Calculated properties

RPBE//rev-vdW-DF2 predicts that the reaction Ti(N(CH3)2)3Cp(g) + SiH3CH3(g) → TiSi(s) + 3 CH3NCH2(g) + 5/2 C2H4(g) + CH4(g) (remark: this method missed its lab check, putting depositions too far uphill) has an electronic reaction energy of 2.38 eV, a reaction free energy with each gas at 1 bar (200 °C) of -1.13 eV, a reaction free energy with each gas at 1 bar (300 °C) of -1.83 eV and a reaction free energy with each gas at 1 bar (400 °C) of -2.51 eV.
LAK on r2SCAN geometries predicts that an O atom (bonded to 1 In and 2 Ga; 2.71 Å from the defect) at interstitial H (charge -1; as H on metal; nearest metals In at 1.8 Å, In at 3.0 Å, Ga at 3.1 Å, Ga at 3.2 Å and Ga at 3.2 Å) in amorphous oxide with a metal composition of In:Ga:Zn = 1:4:1 (remark: such values missed their lab check; a learned potential made the glass; usually not the lowest form at this charge; includes a lasting rearrangement of the glass) has a quadrupole coupling C_Q of ¹⁷O of 6.19 MHz.